Computed values

1. Sc6NiRu in I4/mmm: DFT-r2SCAN DOS at the Fermi level 0.68 per eV per atom
2. AgPt8Ba3 in No. 160: DFT-r2SCAN DOS at the Fermi level 0.62 per eV per atom
3. InAg3Y4 in No. 166: DFT-r2SCAN DOS at the Fermi level 0.72 per eV per atom
4. Pd5YGe in No. 123: DFT-r2SCAN DOS at the Fermi level 0.14 per eV per atom